Computed values

Task: estimate the HSE06 result for H_i in a-In-Ga-Zn-O (In:Ga:Zn = 1:4:1) (mean over 7 sites with 2 Ga around the site, Fermi level at the conduction band minimum, against ½H2) (remark: a learned potential made the glass; not checked against measurements).
Answer: formation energy (charge -1, counting only the hydride at -1) 1.10 eV